Computed values

## CH3CH2I* → C2H5* + I* on Ru(0001) with 1.3 2,3-dimethylbutadiene molecules per nm² preadsorbed, 1.59 nm² cell, dmbd: 2,3-dimethylbutadiene
rev-vdW-DF2 results
remark: this method missed its lab check on clean surfaces' barriers; any barrier to entering the layer is left out; further bonds break past the saddle
energy of the activated complex relative to the reactant in the gas phase: -1.12 eV